Computed values

| Compound | Symmetry | Method | Result |
|---|---|---|---|
| TaNb3N4O4 | Cm, No. 8 | DFT (r2SCAN) | mean distance from Ta to its 6 nearest neighbours 2.067 Å; mean distance from Nb to its 6 nearest neighbours 2.058 Å |
| Au3BiTe4 | C2/m, No. 12 | hybrid DFT (HSE06) | volume 27.7 Å³ per atom |
| BeZn4S4Te | R3m, No. 160 | DFT (PBEsol) | formation energy -0.70 eV per atom |
| ScCu3 | P6_3/mmc, No. 194 | AM05 | density of states within about 0.2 eV of the Fermi level 0.559 states/eV per atom |